Task: estimate the B2GP-PLYP-D3(BJ)//ωB97X-D3(BJ) result for the gas-phase dissociative ionization e⁻ + PMe2(OtBu) → PMe2⁺ + OtBu + 2 e⁻ (remark: not checked against measurements).
Answer: thermochemical reaction threshold ΔE(0 K) 11.58 eV

Task: estimate the ωB97M-V/C-PCM//B3LYP-D4 result for the reaction of H2O2 with AlF2(H2O)–OAl(OH)2(H2O) (model compound for Al2O3) in water that cleaves the Al–O linkage but not the reagent's O–O bond (plus 3 explicit H2O, etchant conc. 1 M, route beginning with attachment of the incoming group to the metal) (remark: this method missed its lab check; includes the metal's uptake of water; the metal may hold too few waters; forms with a further bridge, which can be much lower, were left out).
Answer: ΔGRC relative to isolated reactants (T = 25 °C) -22.5 kJ mol⁻¹, Gibbs free energy change at 25 °C from the separated reactants to transition state 1 (Al-O bond-forming step) -15.6 kJ mol⁻¹, Gibbs energy change at 25 °C from the separated reactants to the first intermediate (bond uncleaved, metal bearing a new group other than water) -14.3 kJ mol⁻¹, ΔG‡ of TS2 (2 H transfers) measured from the separated reactants at 25 °C -0.5 kJ mol⁻¹, Gibbs free energy change at 25 °C from the separated reactants to the second intermediate, with the bond intact and a new non-water ligand on the metal center 1.9 kJ mol⁻¹ and ΔG‡ for Al-O bond cleavage via TS3 measured from the separated reactants at 25 °C 33.2 kJ mol⁻¹

Q: What does B2GP-PLYP-D3(BJ)//ωB97X-D3(BJ) give for dissociative ionization of gas-phase MnBr(CO)2 by electron impact to give Mn(CO)2⁺ + Br + 2e⁻ (remark: not checked against measurements; spin-contaminated)?
A: The thermochemical reaction threshold ΔE(0 K) is 9.83 eV.

Q: What does optB88-vdW//r2SCAN+rVV10 give for the reaction O-H* + Ru(EtCp)2 → O-Ru(EtCp)* + EtCpH (Ru(EtCp)2 = bis(ethylcyclopentadienyl)ruthenium) at a full inhibitor layer of (dimethylamino)trimethylsilane (bound by SiMe3(NMe2) + H* → SiC3H9* + C2H7N; 2.8 per nm²) on amorphous SiO2 with 4.1 OH/nm² (in-plane cell area 1.45 nm²) (remark: not checked against measurements; one patch of a glass that a learned potential made; the slab has a lower form)?
A: The reaction energy from the separated reactants to the adsorbed products is 2.43 eV and the ΔEr for non-interacting reactants going to non-interacting products is 2.30 eV.

Task: estimate the HSE06 ΔSCF on r2SCAN+rVV10 geometries result for an O atom (in C5H8O2; bonded to C, and to Si of the surface; accepting an H bond from O) of reacted acetylacetone (enol) (inserted into a surface Si-Si bond) on dimerized Si(100) (2×1) fully covered by NH2/H pairs, one per dimer, with the NH2 groups in line along one side of the row (at a coverage of 0.85/nm²) (remark: not checked against measurements; other products may be lower).
Answer: O 1s core-level shift vs. C-bonded O in gaseous Hacac -1.33 eV

Q: What does r2SCAN give for an interstitial carbon impurity at the Σ3 (111)[1-10] symmetric tilt grain boundary in body-centered cubic molybdenum (GB coverage: 1 C/(0.17 nm²), loading: tension along the GB normal, T: 0 K, lateral lattice: fixed, bicrystal: 30 sites, min. width: 4.5 Å, GB spacing: 14 Å, strain reference: clean bicrystal length) (remark: not fully relaxed)?
A: The maximum void radius (center to nearest nucleus) at 27% strain is 2.8 Å and the largest lateral slip between neighbouring atoms (at 27% strain) is 1.3 Å.

Task: estimate the RPBE on r2SCAN+rVV10 geometries result for isolated gold atom on a free-standing hexagonal BN monolayer with a single boron vacancy (remark: the same calculation in r2SCAN+rVV10 missed its lab check).
Answer: E_bind at the most favourable binding site, free-atom reference, positive when bound 3.10 eV, energy at the top of the pass-through barrier, relative to the atom far from the sheet -2.25 eV, lowest-energy-site energy with respect to an adatom on the pristine monolayer -3.29 eV and energy of the penetration transition state referenced to the adatom on the pristine sheet -2.44 eV

Task: estimate the HSE06 on r2SCAN+rVV10 geometries result for wurtzite-structure AlN containing 25 at.% calcium and 25 at.% hafnium relative to total cations (0 GPa, one Al24Ca12Hf12N48 quasirandom supercell, lowest of the unconstrained ferroelectric switching paths found, 48 formula units) (remark: not checked against measurements).
Answer: ferroelectric switching energy barrier 32.3 meV per formula unit

Task: estimate the r2SCAN result for substitutional Re on the Ti site (Re_Ti) in C54 titanium disilicide (Fddd, no. 70) (remark: not checked against measurements).
Answer: lowest principal elastic dipole moment (positive sign: defect expands the lattice) -5.9 eV, second-largest principal component of the elastic dipole tensor (positive if the defect expands the lattice) -5.7 eV and largest principal value of the elastic dipole tensor (positive for lattice expansion) -4.5 eV

Task: estimate the PBE0-D3(BJ)/SMD//B3LYP-D4 result for Si–Si oxidation by HO2⁻(aq) in silicon modeled as the SiH(SiH3)2-SiH3 cluster (microsolvated by 3 additional H2O, c(etchant) = 1 mol/L, oxidation in multiple steps) (remark: this method missed its lab check).
Answer: ΔGRC relative to isolated reactants (T = 25 °C) 28.9 kJ mol⁻¹, Gibbs free energy change at 25 °C from the separated reactants to transition state 1 (Si-O bond-forming step) 34.5 kJ mol⁻¹, relative Gibbs energy of the intermediate (bond unbroken, 25 °C, separated reactants = 0) 17.5 kJ mol⁻¹, ΔG‡ of TS2 for Si–O formation with Si–Si cleavage, O–O cleavage and H transfer at 25 °C, measured from the separated reactants 37.0 kJ mol⁻¹ and G_rel of the product complex (25 °C, reference: infinitely separated reactants) -459.0 kJ mol⁻¹

Q: What does PBE0-D3(BJ) give for the gas-phase reaction SnBr4 + HF → SnFBr3 + HBr (remark: not checked against measurements; the barrier from the reactants' complex may be much higher)?
A: The ΔH^‡ at 298 K for one step, referenced to isolated reactants is 70.7 kJ mol⁻¹ and the ΔS_act at 298 K, 1 bar (one step, reactants at infinite separation) is -127 J/(mol K).

Task: estimate the r2SCAN+rVV10 result for acetylacetone (enol) adsorbed on clean Ru(0001) (in-plane cell area 1.01 nm²).
Answer: E_ads of the molecule (negative = bound) -2.17 eV

Q: What does LAK on r2SCAN geometries give for a Zn atom (bonded to 4 O; 3.24 Å from the defect) at an O vacancy holding one H (charge -1; as H on metal; the missing O was bonded to 3 In and 1 Ga; nearest metals Ga at 1.5 Å, Zn at 1.9 Å, Ga at 2.2 Å, Zn at 3.2 Å and Ga at 3.3 Å) in a-InGaZnO4 (remark: such values missed their lab check; a learned potential made the glass; metals trap two of the electrons, and in HSE06 such forms are almost never as stable as charge +1)?
A: The electric quadrupole interaction constant C_Q(⁶⁷Zn) is 31.2 MHz.

Q: What does r2SCAN give for Cl in an interstitial position (Cl_i) in cubic C (carbon) (Fd-3m, no. 227) (at the lowest point of the migration energy curve) (remark: this method missed its lab check)?
A: The P_min (q = +1, EF at VBM), lowest principal value of the elastic dipole tensor Pij (P > 0 for expansion) is 24.8 eV, the middle principal elastic dipole moment at charge +1, Fermi level at VBM (sign convention: positive expands the crystal) is 36.0 eV and the maximum eigenvalue of the elastic dipole tensor Pij for q = +1 and EF = E_VBM (positive = expansive) is 95.7 eV.

Q: What does r2SCAN+rVV10 give for an inhibitor layer of 3-hexyne (bound by hexyne + H* → C6H11*) on hydroxylated monoclinic ZrO2(-111) facet bearing 4.5 bridging OH groups per square nanometer (in-plane cell area 1.33 nm²) (remark: this method missed its lab check on layers' densities and losses; sensitive to the site; this layer may not form)?
A: The θ_sat, until sites run out or further molecules gain over 0.5 eV less than the first is 3.0 molecules per nm².

Task: estimate the PBE0-D3(BJ)/SMD//B3LYP-D4 with 12 explicit outer waters result for the aqueous half-reaction [Fe(CN)(H2O)5]²⁺ + e⁻ ⇌ [Fe(CN)(H2O)5]⁺ (ligand, in any protonation state: cyanide) (remark: the method's mean absolute error on like measurements is 0.19 V; a structure keeps a stray imaginary mode).
Answer: standard electrode potential relative to the standard hydrogen electrode (SHE) 0.84 V

Q: What does transition-state theory on optB88-vdW//r2SCAN+rVV10 give for C6H6 adsorbed on clean Cu(111) (in-plane cell area 0.88 nm²) (remark: not checked against measurements)?
A: The Arrhenius activation energy Ea,des for desorption of the intact molecule, T = 250 °C is 0.54 eV, the 150 °C rate constant for desorption as the intact molecule, as log10(k/s⁻¹) is 8.4, the 250 °C rate constant for desorption as the intact molecule, as log10(k/s⁻¹) is 9.7, the 350 °C rate constant for desorption as the intact molecule, as log10(k/s⁻¹) is 10.5 and the 450 °C rate constant for desorption as the intact molecule, as log10(k/s⁻¹) is 11.1.

Task: estimate the transition-state theory on r2SCAN+rVV10 result for the reaction N-H* + MoCl5 → N-MoCl4* + HCl at a full inhibitor layer of 1,2,4-triazole (bound by triazole + NH2* → C2H2N3* + NH3; 3.4 per nm²), less one molecule per cell, on amorphous Si3N4 film surface with NH2 and NH site densities of 4.3 and 4.3 nm⁻², respectively (surface cell area 1.16 nm², p = 10 Pa) (remark: not checked against measurements; an unconfirmed saddle; its edge-sharing tetrahedra may be unusually reactive; one patch of a glass that a learned potential made; the slab has a lower form; with estimated vibrations).
Answer: Arrhenius Ea of the reaction from the adsorbed state at 400 °C 1.54 eV, lg(A/s⁻¹) for the forward reaction of the adsorbed reactant, T = 400 °C 13.2, common logarithm of the forward reaction rate coefficient (per second, from the adsorbed state) at 400 °C 1.7, log10(k_rev/s⁻¹) at 400 °C 11.0 and log10 of the reaction probability at 400 °C -4.5

Q: What does r2SCAN-D4//PBE0-D3(BJ) give for the gas-phase reaction Zn(nacnac)2 → Zn(nacnac) + nacnac (nacnac: N,N'-dimethyl-2,4-pentanediiminato) (remark: not checked against measurements)?
A: The bond-breaking enthalpy at 298 K is 388.5 kJ mol⁻¹.

Task: estimate the LDA result for tetragonal Hf0.5Zr0.5O2 in P42/nmc with Sc at 6.25% of the cation sites, compensating O vacancies at 1.56% and non-compensating O vacancies at 1.56% of the O sites (unstressed, disorder represented by a single Hf15Zr15Sc2O62 quasirandom cell) (remark: the same calculation in r2SCAN+rVV10 missed its lab check; linear only in small fields).
Answer: εr^S (static, mean) 47.9, smallest principal static relative permittivity, strain-clamped 20.9, middle eigenvalue of the static dielectric tensor at fixed strain 55.9 and largest principal static dielectric constant at fixed strain 66.9

Task: estimate the self-consistent HSE06 on r2SCAN+rVV10 geometries result for a zero-bias junction of w-Al0.67Sc0.33N(0001) with Nb-terminated NbN(111) on both sides (film thickness 8 cation planes, less abundant cation ordered in zigzag chains, rock-salt-structured NbN strained in-plane to match the film, atomically sharp interfaces, single-domain state) (remark: the same calculation in HSE06 missed its lab check; the electrode is strained by up to 5.0%; a hybrid is unreliable in the metal).
Answer: electron injection barrier at the electrode from which the polarization points away 1.45 eV, Schottky barrier for electrons ΦBn (P toward the contact) 0.64 eV, depth of the valence-band maximum below the electrode Fermi level (P away from the interface) 2.58 eV and hole injection barrier at the electrode to which the polarization points 3.39 eV

Q: What does LAK on r2SCAN geometries give for a Ga atom (bonded to 4 O; 3.38 Å from the defect) at an O vacancy (charge +2; the missing O was bonded to 2 Ga and 1 Zn; nearest metals Ga at 1.9 Å, Ga at 2.0 Å, Zn at 2.2 Å, Zn at 3.1 Å and Ga at 3.2 Å) in amorphous Ga-Zn-O with Ga:Zn = 1:1 (remark: such values missed their lab check; a learned potential made the glass; the sign means little, as η is near 1)?
A: The ⁷¹Ga quadrupolar coupling constant C_Q is -14.5 MHz.

Q: What does r2SCAN give for a Zn atom (neighbours O at 1.95, 1.98 and 2.04 Å; H at 1.69 Å; nearest metal Zn at 2.74 Å; 1.69 Å from the defect) at interstitial H (charge 0; as H on metal; nearest metals Zn at 1.7 Å, Zn at 1.7 Å, Ga at 2.9 Å, Zn at 3.0 Å and Zn at 3.1 Å) in amorphous Ga-Zn-O with Ga:Zn = 1:5 (remark: a learned potential made the glass; the structure isn't a minimum in HSE06; the isotropic part lacks core polarization; this form is never the stable one in HSE06)?
A: The ⁶⁷Zn Fermi contact coupling constant is 5.6 MHz, the ⁶⁷Zn hyperfine tensor eigenvalue closest to zero is 0.3 MHz, the ⁶⁷Zn hyperfine principal value (intermediate in magnitude) is -2.5 MHz and the ⁶⁷Zn HFC tensor principal value of greatest magnitude is 19.1 MHz.

Task: estimate the r2SCAN+rVV10 result for an orthorhombic (Pca2_1) Hf0.5Zr0.5O2(001) ferroelectric capacitor with Zr-terminated ZrN(111) electrodes at zero bias (cation-ordered monodomain film of 8 cation layers, rocksalt ZrN electrodes strained to the film lattice, sharp interfaces, P relative to cubic fluorite) (remark: not checked against measurements).
Answer: average out-of-plane polar displacement of cations relative to anions in the bulk 0.29 Å

Q: What does PBE0-D3(BJ)/SMD//B3LYP-D4 give for the aqueous cleavage of the Si-Ge bond of Si(SiH3)2(OH)-GeH3 (a cluster model of SiGe) by F⁻ (3 further explicit waters, etchant at 1 mol/L, associative path) (remark: this method missed its lab check; no saddle was found, so a constrained structure stands in for it)?
A: The ΔG_TS2 relative to the free reactants (Si-Ge breaking, T = 25 °C) is 70.6 kJ mol⁻¹.

Task: estimate the r2SCAN-D4//ωB97X-D3(BJ) result for the gas-phase dissociative ionization e⁻ + 1,4-C6H4F2 → C6H4F (SMILES Fc1cc[c]cc1) + F⁺ + 2 e⁻ (parent molecule: 1,4-difluorobenzene).
Answer: thermochemical reaction threshold ΔE(0 K) 22.82 eV

Q: What does HSE06 + a hydrogenic model with r2SCAN's band mass give for interstitial Na in diamond-cubic Ge (Fd-3m) (remark: an unsure finite-size correction; a lower state may be missing; spin-orbit coupling matters here, and is left out; too shallow, from the light mass at Γ; this method missed its lab check)?
A: The (0/+) charge transition level above the VBM is 0.76 eV and the (0/+) charge transition level below the CBM is 0.00 eV.

Task: estimate the HSE06 (relaxed in HSE06) result for F_O in amorphous In-Zn oxide (In:Zn = 1:5) (remark: a learned potential made the glass; not checked against measurements; some of its traps are shallow in r2SCAN, and may ionise in a larger cell).
Answer: SD of the (+1/-1) CTL over sites 0.25 eV

Task: estimate the r2SCAN+rVV10 result for a free-standing (101) film of 7 cation layers cut from monoclinic (P21/c) HfO2 (bare) (remark: not checked against measurements).
Answer: surface stress component parallel to the 5.18 Å lattice vector (positive = tensile) 1.64 N/m, tension-positive surface stress at right angles to the cell's 5.18 Å side -0.18 N/m and magnitude of the surface shear stress along the 5.18 Å cell edge 1.28 N/m

Task: estimate the HISS result for non-defect Hf-O bond near the interface of a-InGaZn4O7 covered by a-HfO2 (1.7 Å into the amorphous HfO2 from interface 2, total charge 0, reaction: among the atoms of Hf-O + HF, a step that breaks In-F, Zn-F, Hf-O, Hf-O and O-H and forms Zn-O, O-H, Hf-F and Hf-F) (remark: one path at one site in one model; a more direct path may be much lower; not checked against measurements).
Answer: forward energy barrier 2.23 eV and reverse barrier 1.18 eV

Q: What does RPBE + defect scattering theory give for a Ni-on-Al antisite (Ni_Al) in orthorhombic Al3Ni (Pnma, no. 62) (8d Al sublattice) (remark: not checked against measurements)?
A: The direction-averaged residual resistivity per atomic percent in the dilute limit is 20.5 μΩ cm per at.%.

Q: What does ωB97M-V//ωB97X-D3(BJ) give for the gas-phase dissociation RhMe(CO)3⁺ → Rh(CO)3 + CH3⁺ (remark: not checked against measurements)?
A: The D(0 K) is 4.10 eV.